## TaN (P-62m), Os migration by the vacancy mechanism, on Ta's site, paired with a vacancy of Ta
PBEsol on r²SCAN geometries results
remark: not checked against measurements; activation energies built on it missed their lab check
energy barrier for migration parallel to [001]: 3.75 eV
upper limit on the migration energy for diffusion in all three dimensions: 5.14 eV
peak energy of the highest impurity–vacancy exchange step, measured from the most strongly bound impurity–vacancy pair: 1.96 eV

## aqueous conversion of [In(C3H7NO2)(OH)(H2O)4]²⁺ (octahedral, singlet, ligand bound by 1 carboxyl O, protonated at amine N) to [In(C3H7NO2)(OH)(H2O)5]²⁺ (pentagonal bipyramidal, singlet, ligand bound by 1 carboxyl O, protonated at amine N), balanced by liquid water; ligand, in any protonation state: L-alaninate
r²SCAN-D4/SMD//B3LYP-D4 with no outer waters results
remark: not checked against measurements
ΔG°(25 °C): 19.7 kJ mol⁻¹

## cubic platinum dialuminide (Fm-3m), iodine trapped by the aluminum vacancy, 4 Pt and 6 Al around the I atom, energy to form the vacancy counted, I2 gas as the I source, removed Al placed in a pure Al reservoir
r²SCAN+rVV10 on rescaled r²SCAN geometries results
remark: not checked against measurements
heat of solution without zero-point correction: 2.89 eV
ZPE-corrected solution energy (ZPE from r2SCAN): 2.91 eV

## rutile GeO2 (P42/mnm) with Ti on 6.25% of the Ge sites (2.2×10²¹ cm⁻³), periodic array of neutral dopants, at the undoped r2SCAN lattice, no spin-orbit coupling
TASK on r²SCAN geometries results
remark: not checked against measurements
calculated centre of gravity of the impurity band in the band gap above the top of the valence band: 3.16 eV
calculated energy of the in-gap impurity band bottom with respect to the valence band edge: 3.09 eV
calculated in-gap impurity band top (VBM = 0): 3.21 eV
filling fraction of the dopant-induced band in the gap: 0.0 %
Ti character of the in-gap impurity band: 87 %
percentage of the dopant-induced band in the gap residing on the atoms next to titanium: 2 %

## amorphous In-Ga-Zn-O (In:Ga:Zn = 2:1:3), O atom (bonded to 2 In and 2 Zn; 3.07 Å from the defect) at an O vacancy with one H 3.7 Å away (charge +1; as H on metal; the missing O was bonded to 3 In and 2 Zn; the metals nearest to the vacant site are Zn at 2.2 Å, In at 2.2 Å, In at 2.3 Å, In at 2.5 Å and Zn at 2.5 Å)
LAK on r²SCAN geometries results
remark: such values missed their lab check; a learned potential made the glass
electric quadrupole coupling constant C_Q of the O-17 nucleus: -2.68 MHz

## reaction MoCp2Cl2* → MoCpCl2* + (Cp)* on Mo(110) precovered with 14.3 Al per nm², periodic surface cell of 1.75 square nanometres
RPBE//rev-vdW-DF2 results
remark: the clean surface's value is doubtful; the clean surface was searched harder than the layer; only an estimate, as no saddle converged; it binds differently on the clean surface
change in transition-state energy from the clean surface, with both energies relative to the gas: 1.44 eV

## aluminum nitride, Ca–Y complex (Ca$_{Al}$–Y$_{Al}$), charge +1, spin 1, about Cs symmetry, nucleus: N with 4 Al at 1.86 to 1.90 Å, 2.79 Å from the atom with the most spin, mean of 2 alike
DD-PBE0 on HSE06 geometries results
isotropic part of the nitrogen-14 hyperfine tensor: 1.85 MHz
¹⁴N anisotropic hyperfine constant b (A∥ = a + 2b): 1.66 MHz
Voronoi spin population of the atom: 0.058 electrons

## gas-phase reaction MoOF4 + cyclo[CH2SiH2CH2SiH2] → MoO(CH2SiH2CH2SiH2F)F3, second reactant: a molecular model of a carbosilane ring of two Si; surface modeled: a low-k organosilicate
ωB97M-V//ωB97X-D3(BJ) results
remark: not checked against measurements; the new group bends back onto the metal, which a surface may not allow
reaction free energy ΔG at 200 °C and 1 bar: -49.4 kJ mol⁻¹
reaction free energy ΔG at 300 °C and 1 bar: -33.1 kJ mol⁻¹
reaction free energy ΔG at 400 °C and 1 bar: -16.9 kJ mol⁻¹

## gaseous WSCl3, name: trichlorosulfidotungsten
G0W0@ωB97X-D3(BJ)//ωB97X-D3(BJ) results
remark: not checked against measurements
BE of occupied level 7 (levels counted from the highest, degeneracies grouped): 13.1 eV
BE of occupied level 8 (levels counted from the highest, degeneracies grouped): 13.4 eV
BE of occupied level 9 (levels counted from the highest, degeneracies grouped): 13.8 eV
BE of occupied level 10 (levels counted from the highest, degeneracies grouped): 14.0 eV
BE of occupied level 11 (levels counted from the highest, degeneracies grouped): 14.6 eV
BE of occupied level 12 (levels counted from the highest, degeneracies grouped): 21.4 eV

## SiO$_{2}$ (α-cristobalite) (101) having 4.9 F per nm², with HF added at 0.6 per nm², recoil ejection of H from the surface, momentum imparted along the outward normal to the topmost atom, H, held to the surface by 1 H-O bond, 1.63 nm² surface cell at 0 K
RPBE on r²SCAN geometries results
remark: not checked against measurements
vertical dissociation energy for removing a neutral hydrogen atom at fixed geometry: 5.42 eV

## bare bixbyite In2O3(111), recoil ejection of O from the surface, 1.78 nm² slab at 0 K, O launched at 7.58 eV along the outward normal from 1.36 Å below the top atom, 4 bonds to substrate In, single run
r²SCAN molecular dynamics results
F$_{restoring}$ on O at t = 64.09 fs: 0.53 eV/Å
F$_{restoring}$ on O at t = 81.71 fs: 0.26 eV/Å

## β-Ga2O3 (C2/m), Fe on Ga's site next to Zn on Ga's site, in its lowest form at each charge
DFT-r2SCAN results
remark: the supercell may bias an open shell's anisotropy; not checked against measurements
strain derivative of the formation energy in charge state 0 under tensile biaxial strain in the (001) plane: -12 meV/%
formation energy change per unit tensile strain under [100] uniaxial stress, defect charge 0: -5 meV/%

## CoSi$_{2}$(110) surface reaction SiHN(C(CH$_{3}$)(NCH(CH$_{3}$)$_{2}$))(CH(CH$_{3}$)$_{2}$) → iPr-amd + SiH (Co/Si termination, all species adsorbed), iPr-amd: N,N'-diisopropylacetamidinate
optB88-vdW//rev-vdW-DF2 results
remark: not checked against measurements
ΔE$_{r}$ (each adsorbed species calculated separately): -0.45 eV

## bare RuAl(110), ordered monolayer of the alcohol C18H38O (R-OH → RO* + ½ H2, R = octadecyl)
r²SCAN+rVV10 on rev-vdW-DF2 geometries results
remark: not checked against measurements; r2SCAN+rVV10's magnetism here may be an artefact; a small difference, which magnifies errors
incremental reaction energy per added molecule (3.19 → 3.99 nm⁻², negative if exothermic): -2.9 eV
incremental reaction energy per added molecule (3.99 → 5.32 nm⁻², negative if exothermic): -2.5 eV

## a-In-Zn-O (cation ratio In:Zn = 1:2), In atom (bonded to 5 O at 2.09 to 2.21 Å), sample 3, generated by quenching, no defect introduced
HSE06 on r²SCAN geometries results
remark: such values missed their lab check, which had only other elements; a learned potential made the glass
¹¹⁵In C_Q: 225 MHz

## a-In-Zn-O (cation ratio In:Zn = 5:1), O atom (bonded to 4 In; 3.58 Å from the defect) at an O vacancy (charge +2; the missing O was bonded to 3 In; nearest metals In at 1.9 Å, In at 2.0 Å, In at 2.2 Å, In at 3.7 Å and In at 3.9 Å)
DFT-r2SCAN results
remark: not checked against measurements; a learned potential made the glass; without the cell's charged background, about 0.2 eV higher per unit of positive charge; with the core hole its sign may differ
initial-state O 1s core-level binding energy shift relative to the O average in the defect-free film: -0.23 eV
initial-state O 1s core-level binding energy shift relative to the same atom in the defect-free structure: -0.25 eV

## gas-phase ion-pair formation e⁻ + As(SMe)3 → As(SMe)2⁺ + SMe⁻ + e⁻
CCSD(T)//ωB97X-D3(BJ) results
remark: not checked against measurements
0 K thermochemical threshold energy: 7.46 eV

## the gas-phase reaction MoCp2 + SiH3NHSiH3 → MoH(N(SiH3)2)Cp2, second reactant: a molecular model of an imide bridge; surface modeled: silicon nitride
r²SCAN-D4//ωB97X-D3(BJ) results
remark: not checked against measurements
enthalpic barrier at 298 K from infinitely separated reactants along the singlet reaction path: 32.5 kJ mol⁻¹

## rutile germanium dioxide, Rh at the Ge position (Rh$_{Ge}$)
DFT-r2SCAN results
remark: the spin is unsure
no. of unpaired electrons for defect charge +1: 2
no. of unpaired electrons for defect charge 0: 1
no. of unpaired electrons for defect charge -1: 0.0
local magnetic moment on the Rh atom in charge state +1, within its PAW sphere: 1.02 Bohr magnetons
local magnetic moment on the Rh atom in charge state 0, within its PAW sphere: 0.64 Bohr magnetons

## layered hexagonal (held flat) AlN with Ca on 8.33% of the cation sites and Zr on 8.33% of the cation sites, clamped to the wurtzite phase's (0001) plane at -3% biaxial strain, one quasi-random Al40Ca4Zr4N48 cell
DFT-r2SCAN results
remark: not checked against measurements
energy relative to the wz film: 574.6 meV per formula unit

## cubic Ga$_{3}$AlP$_{4}$ (P-43m), Rh at the Al position (Rh$_{Al}$), chemically ordered alloy
r²SCAN with HSE06 band edges results
remark: less sure for a partly filled d or f shell; a charge may not be stable; a lower state may be missing
charge-state transition level (+/2+) referenced to the VBM: 0.21 eV
charge-state transition level (+/2+) under the CBM: 2.07 eV

## Na-In co-doped wurtzite ZnO with 16.7% Na and 16.7% In on the cation sites, stress-free, single Zn$_{32}$Na$_{8}$In$_{8}$O$_{48}$ special quasirandom structure, collective polarization reversal through the hexagonal-BN-like intermediate
DFT (LDA) results
remark: not checked against measurements
energy barrier for polarization reversal: 39.0 meV per formula unit
energy of the switched state referenced to the as-built state, dopants staying on the same sites: -5.6 meV per formula unit

## amorphous In-Ga-Zn-O (In:Ga:Zn = 4:1:1), O atom (bonded to 2 In and 1 Zn; 3.80 Å from the defect) at an O vacancy holding two H (charge +2; as one H on metal and a hydroxyl; the missing O was bonded to 4 In; nearest metals In at 2.1 Å, In at 2.3 Å, In at 2.5 Å, In at 2.6 Å and Ga at 3.3 Å)
DFT-r2SCAN results
remark: such values missed their lab check; a learned potential made the glass
electric quadrupole coupling constant C_Q of the O-17 nucleus: 3.90 MHz
asymmetry η$_{Q}$ of the quadrupole coupling tensor: 0.39

## amorphous In-Ga-Zn-O (In:Ga:Zn = 2:1:2), O atom (bonded to 1 In, 2 Ga and 1 Zn; to 1 In, 1 Ga and 2 Zn without the defect; 2.05 Å from the defect) at an O vacancy (charge +2; the missing O was bonded to 2 In, 1 Ga and 1 Zn; nearest metals Ga at 2.1 Å, Zn at 2.4 Å, In at 2.4 Å, In at 2.7 Å and Ga at 3.0 Å)
HSE06 on r²SCAN geometries results
remark: such values missed their lab check; a learned potential made the glass; includes a lasting rearrangement of the glass; the sign means little, as η is near 1
electric quadrupole coupling constant C_Q of the O-17 nucleus: -2.72 MHz